compound	space group	system	functional	calculated band gap [eV]	observed
ordered In<sub>0.4</sub>Ga<sub>0.6</sub>P	Cm	on the lattice of In2Ga3As5	PBEsol+D3	0.43	In0.4Ga0.6P (alloy, F-43m): band gap = 1.85 eV (approximate, 30-35 nm film made by In ion implantation into GaP(111) and annealing)